formula  space group  system  functional  remark  result
Sr2Rh2GeSi  P4mm  under biaxial strain of -1% in the (001) plane  PET-OMat-S (machine-learned potential)  -  volume 24.7 Å³/atom
TiNi6Pb  P4/mmm  -  PET-OMat-S (machine-learned potential)  -  bulk modulus 162 GPa
C2H6Zn  P21/c  at 4 GPa  HSE12  doubtful  hole effective mass m_h* harmonically averaged over directions 1.557 m_0
SnGeSi8  Imm2  [001] axis strained uniaxially by +2%  GFN1-xTB (tight binding)  -  volume 23.2 Å³/atom
Mg2Hf2Pt4SbAs3  C2  -0.8% biaxial strain in the (001) plane  DFT-r2SCAN  -  longest Mg bond length in the first coordination shell 3.102 Å; strain perpendicular to the (001) plane 0.774 %
Sr2TeSe2  I4/mmm  under an applied pressure of 1 GPa  rMS-RPBEl  -  CBM effective mass 0.32 m_0
Mn7Sn  I4/mmm  -  DFT-r2SCAN  not the ground state; doubtful  volume 15.4 Å³/atom
Sc8Te3Se  Amm2  -  MACE-MPA-0 (machine-learned potential)  -  enthalpy of formation -0.82 eV/atom
C4S6  P21/c  under an applied pressure of 6 GPa  r²SCAN+D3(BJ)  -  volume 15.0 Å³/atom
Ba3ZnP2O  P4/mmm  under an applied pressure of 4.5 GPa  DFT-PBEsol  -  volume 27.4 Å³/atom
Mo2InC  R3m  -  DFT-PBEsol  -  volume 14.3 Å³/atom
Sr3NiO  Pm-3m  -  vdW-DF2  -  near-Fermi-level density of states (DOS, window half-width ≈ 0.2 eV) 0.562 states/eV per atom; Hill shear modulus 20.97 GPa; E_VRH 53.55 GPa; single-crystal elastic constant C11 69.27 GPa; single-crystal elastic constant C12 25.28 GPa; single-crystal elastic constant C44 20.32 GPa